Computed values

formula	space group	case	method	computed E_g [eV]	expt.
Li2TlAsI6	R-3	+2% uniaxial strain along [0001], other dimensions held	GW (G₀W₀@PBE)	3.01	-
Ca2Al3	Immm	-	hybrid DFT (HSE06)	0.00	-
In2AlGaB2P6	P1	-	hybrid DFT (HSE06)	1.27	-
PtCu3	Cmmm	on the lattice of PtPd3	r²SCAN+D3(BJ)-ATM+SOC	0.00	unstrained PtCu3 (disordered fcc (A1), Fm-3m): band gap = 0 eV (metallic, no gap)